Computed values

Task: estimate the GFN1-xTB (tight binding) result for Mo4Se5S3 in Cm, monoclinic.
Answer: calculated electronic band gap 1.05 eV

Task: estimate the r2SCAN meta-GGA result for Y2O3 in R-3c (remark: doubtful).
Answer: mh* (harmonic average over directions) 2.401 m₀

Task: estimate the MACE-MPA-0 (machine-learned potential) result for Mo3Nb3C4 in P4mm, tetragonal (under biaxial strain of +1.6% in the (001) plane, other dimensions fixed).
Answer: strain energy 14.18 meV per atom and average of the two in-plane principal stresses (tension taken as positive) 10.93 GPa

Task: estimate the MACE-MPA-0 (machine-learned potential) result for SnCuAg2 in P3m1, trigonal (external pressure of 6 GPa).
Answer: atomic volume 17.6 A^3/atom